First-principles data

formula	case	theory	length of the shortest bond between central Sb and ligand Cl [Å]	max. central atom-ligand distance d(Sb-Cl) [Å]	Sb–N interatomic distance [Å]	smallest Cl–Sb–Cl bond angle [°]	largest chlorine–antimony–chlorine bond angle [°]	smallest Cl–Sb–N bond angle [°]
gaseous SbCl3(NMe3)⁻	doublet, anion of: trichloro(trimethylamine)antimony	ωB97X-D3(BJ)	2.430	2.637	2.853	94	170	83